Calculated properties

bare amorphous HfO2, reaction Mo(CO)6 → MoC6O6* (in which its C bonds to the surface's O), 1.19 nm² cell
functional: r²SCAN+rVV10
remark: one patch of a glass that a learned potential made
C–O separation at the saddle point for the bond that forms: 1.97 Å
lower bound on the imaginary frequency of the transition state: 216 cm⁻¹